Q: What does GGA-PBEsol give for Co₈Au (I4/mmm)?
A: The mean atomic volume is 11.2 A^3/atom.

Q: What does HISS give for CsReF₆(11-20) (R-3) (d_slab = 12.1 Å)?
A: The net magnetic moment μ is 0.25 μB/atom.

Q: What does HSE give for a neutral Rb vacancy defect (Vac_Rb) in RbTlS (C2/m) (supercell size: 36 atoms)?
A: The calculated largest eigenvalue gap in the neighborhood of the Fermi level is 2.166 eV and the calculated E_LUMO − E_HOMO is 0.000 eV.

Task: estimate the HSE result for NiTe2V2O10 (P-1).
Answer: calculated largest eigenvalue gap in the neighborhood of the Fermi level 2.586 eV, calculated E_LUMO − E_HOMO 2.586 eV and largest on-site spin moment 1.702 Bohr magnetons

Q: What does HSE give for a neutral In vacancy defect (Vac_In) (site 3 of 4) in ordered MgIn₄.₅Ga₀.₅ (P4/mmm) (supercell size: 24 atoms)?
A: The density of states within about 0.4 eV of the Fermi energy is 0.386 states/eV per atom.

Q: What does r²SCAN give for Hf replacing Eu (Hf_Eu) in EuAg₅ (P6/mmm) (substituted fraction x = 1/6) (remark: doubtful)?
A: The substitution energy E_sub is 2.74 eV.

Q: What does PET-OMAD-S (machine-learned potential) give for TaNb₂As (I-4) (remark: without LO-TO splitting)?
A: The highest-frequency Γ mode without LO–TO splitting is 273 cm⁻¹.

Q: What does HSE give for CrRh₂Te₄(0 0 1) (C2/m) (d_slab = 17.8 Å) (remark: doubtful: it includes the strain energy of another functional's geometry)?
A: The E_surf is 1.20 J/m².

Task: estimate the GGA-PBEsol result for a neutral Si vacancy (site 6 of 11) in Si11C3 (Cm) (42-atom cell, C-rich) (remark: doubtful: a label or description may not fit the structure that was computed).
Answer: formation energy E_f 0.57 eV

Task: estimate the GGA-PBEsol result for Cr substituting for Mo in MoN (P3m1) (1 in 18).
Answer: substitution energy E_sub -0.30 eV

Task: estimate the r2SCAN+SOC result for CaLa₂P(11-20) (R-3m) (d_slab = 4.0 Å).
Answer: vacuum work function 2.44 eV

Task: estimate the r2SCAN+SOC result for Co2GaAl (Fm-3m).
Answer: density of states within about 0.2 eV of the Fermi energy 0.493 states/eV per atom

Task: estimate the SOGGA11 result for a neutral C-on-Ga antisite (C_Ga) in Ti₆Ga₂C (P-62m) (supercell size: 27 atoms).
Answer: density of states within about 0.4 eV of the Fermi energy 0.929 states/eV per atom

Task: estimate the DFT-LDA result for Cl replacing Se (Cl_Se) (site 1 of 2) in MgScSe₂ (R3m) (substituted fraction x = 1/14) (remark: doubtful: it includes the strain energy of another functional's geometry).
Answer: substitution energy E_sub 0.18 eV

Task: estimate the GGA-PBEsol result for a neutral N vacancy (site 2 of 2) in Ta5C2N3 (P-6m2) (40-atom cell).
Answer: density of states within about 0.4 eV of the Fermi energy 0.401 states/eV per atom

Q: What does TM give for ordered Ga₀.₂₅Al₀.₇₅P₀.₇₅As₀.₂₅ (P3m1)?
A: The calculated minimum direct band gap is 1.735 eV.

Task: estimate the GGA-PBEsol result for ordered Hg₀.₄Zn₀.₆Te(11-20) (R3m) (d_slab = 6.6 Å).
Answer: electron affinity (EA) 3.84 eV

Task: estimate the HSE result for Cs₂CoS₂F (P-3m1) (remark: doubtful: a label or description may not fit the structure that was computed).
Answer: electron band mass 0.83 m0

Task: estimate the rev-vdW-DF2 result for selenium (P3₁21).
Answer: a-axis lattice constant 4.115 angstrom and unit-cell edge length c 5.163 angstrom
As measured, it has a = 4.366, c = 4.954 Å (γ, A8, 298 K).

Task: estimate the r²SCAN result for P replacing N (P_N) (site 1 of 4) in ordered Sc₀.₁₂₅In₀.₃₇₅Al₀.₅N (C2) (substituted fraction x = 1/16).
Answer: a-axis lattice constant 6.740 angstrom, unit-cell parameter b 9.238 angstrom, unit-cell edge length c 6.730 angstrom, average distance from the dopant site to its 2 nearest neighbors 2.247 angstrom and volume change per atom 3.893 %

Q: What does DFT-LDA give for Al₅AsTe₂Se₂ (Immm)?
A: The density of states within about 0.4 eV of the Fermi energy is 0.335 states/eV per atom.

Q: What does GW (G0W0 from HSE06) give for Na₂CaMgBr₆ (R3)?
A: The calculated Eg is 6.98 eV.

Q: What does SevenNet-0 (machine-learned potential) give for Li2MgSnS4 (Pc)?
A: The mean atomic volume is 22.9 A^3/atom.

Q: What does GGA-PBEsol give for Li replacing Ni (Li_Ni) (next to 2 Co, 2 Mn, 6 Ni and 2 Pd) in MnCoPd₃Ni₃ (P4mm) (substituted fraction x = 1/12)?
A: The substitution energy E_sub is 0.10 eV.